compound	space group	theory	result	experiment
tetragonal WZn3O6	P-42_1m	r²SCAN+rVV10	theoretical density 6.86 g/cm³; energy above the convex hull of competing phases 66 meV/atom; atomization energy per atom 4.96 eV atom⁻¹	-
orthorhombic AuCaH	Cmcm	r2SCAN meta-GGA	theoretical density 7.67 g/cm³; energy above the convex hull of competing phases 96 meV/atom; atomization energy per atom 3.23 eV atom⁻¹; electronic DOS g(EF) 0.18 per eV per atom	-
Pd19Tl5	Pmmm	r2SCAN meta-GGA	theoretical density 12.96 g/cm³; energy above the convex hull of competing phases 10 meV/atom; atomization energy per atom 3.88 eV atom⁻¹; electronic DOS g(EF) 0.57 per eV per atom	-
hexagonal RuZn6Mg47N36	P-6	r2SCAN meta-GGA	theoretical density 3.19 g/cm³; energy above the convex hull of competing phases 67 meV/atom; atomization energy per atom 3.73 eV atom⁻¹	-
orthorhombic RuSrLi2Si	Cmcm	r2SCAN meta-GGA	theoretical density 3.08 g/cm³; energy above the convex hull of competing phases 43 meV/atom; atomization energy per atom 3.53 eV atom⁻¹; electronic DOS g(EF) 0.59 per eV per atom	-
monoclinic TiCu2Cs2GeO6	P2_1/m	r²SCAN+rVV10	theoretical density 4.30 g/cm³; energy above the convex hull of competing phases 56 meV/atom; atomization energy per atom 4.92 eV atom⁻¹	-
monoclinic MoTaThO6	P2_1/c	r²SCAN+U+rVV10	theoretical density 8.49 g/cm³	-
monoclinic dibismuth triselenide	P2_1/m	r²SCAN+rVV10	theoretical density 7.12 g/cm³; energy above the convex hull of competing phases 13 meV/atom; atomization energy per atom 3.07 eV atom⁻¹	Bi2Se3 (R-3m): density 7.66 g/cm³, cohesive energy 2.62 eV per atom (heats of formation)
monoclinic Ir4GeSb3	P2_1/m	r2SCAN meta-GGA	theoretical density 13.52 g/cm³; atomization energy per atom 5.24 eV atom⁻¹; electronic DOS g(EF) 0.35 per eV per atom	-
orthorhombic NiZr3P2	Pnma	r2SCAN meta-GGA	theoretical density 6.51 g/cm³; energy above the convex hull of competing phases 18 meV/atom; atomization energy per atom 5.99 eV atom⁻¹; electronic DOS g(EF) 0.56 per eV per atom	-
Bi2O3	P-421c	r2SCAN meta-GGA	theoretical density 8.88 g/cm³; energy above the convex hull of competing phases 10 meV/atom; atomization energy per atom 3.86 eV atom⁻¹	density 9.14 g/cm³ (β, tetragonal); Bi2O3 (P21/c): cohesive energy 1735.6 kJ/mol, or 3.5977 eV per atom (298.15 K, enthalpy of atomisation at 298 K)
GaAlSb2	I-42d	r2SCAN meta-GGA	theoretical density 4.85 g/cm³; energy above the convex hull of competing phases 3 meV/atom; atomization energy per atom 3.12 eV atom⁻¹	-
triclinic In4CdLi4Se5S4	P-1	r²SCAN+rVV10	theoretical density 4.22 g/cm³; atomization energy per atom 3.44 eV atom⁻¹	-
LiPt4CuZnAl	P4/mmm	DFT (PBEsol)	theoretical density 14.47 g/cm³; energy above the convex hull of competing phases 22 meV/atom; electronic DOS g(EF) 0.28 per eV per atom	-
tetragonal NiSi5P4	I-4	r²SCAN+rVV10	theoretical density 3.02 g/cm³; energy above the convex hull of competing phases 10 meV/atom; atomization energy per atom 4.56 eV atom⁻¹	-
orthorhombic RhLa2	Pnma	r2SCAN meta-GGA	theoretical density 7.41 g/cm³; energy above the convex hull of competing phases 4 meV/atom; atomization energy per atom 5.05 eV atom⁻¹; electronic DOS g(EF) 0.80 per eV per atom	-
rhombohedral Ni3CoSi4	R3	r2SCAN meta-GGA	theoretical density 6.61 g/cm³; energy above the convex hull of competing phases 63 meV/atom; atomization energy per atom 5.08 eV atom⁻¹; electronic DOS g(EF) 0.22 per eV per atom	-
cubic CuRhNi6	Fm-3m	r2SCAN meta-GGA	theoretical density 9.66 g/cm³; energy above the convex hull of competing phases 30 meV/atom; atomization energy per atom 4.63 eV atom⁻¹; electronic DOS g(EF) 1.03 per eV per atom	-
hexagonal Ir3Zr3SiP2	P-62m	r2SCAN meta-GGA	theoretical density 11.15 g/cm³; atomization energy per atom 6.77 eV atom⁻¹; electronic DOS g(EF) 0.468 per eV per atom	-
hexagonal Al3CaC2N	P6_3/mmc	r2SCAN meta-GGA	theoretical density 3.12 g/cm³; energy above the convex hull of competing phases 90 meV/atom; atomization energy per atom 5.33 eV atom⁻¹	-
hexagonal iridium diboride	P6_3/mmc	r2SCAN meta-GGA	theoretical density 12.46 g/cm³; energy above the convex hull of competing phases 115 meV/atom; atomization energy per atom 6.54 eV atom⁻¹; electronic DOS g(EF) 0.36 per eV per atom	-
orthorhombic ScMn4N5	Immm	DFT (PBEsol)	theoretical density 6.18 g/cm³; energy above the convex hull of competing phases 111 meV/atom; electronic DOS g(EF) 0.44 per eV per atom	-
monoclinic Ga2Mo6Ta3Mg4C6	C2/m	r2SCAN meta-GGA	theoretical density 8.02 g/cm³; energy above the convex hull of competing phases 45 meV/atom; atomization energy per atom 5.77 eV atom⁻¹; electronic DOS g(EF) 0.44 per eV per atom	-
hexagonal Hf2GeC	P6_3/mmc	r2SCAN meta-GGA	theoretical density 11.59 g/cm³; energy above the convex hull of competing phases 24 meV/atom; atomization energy per atom 6.94 eV atom⁻¹; electronic DOS g(EF) 0.35 per eV per atom	-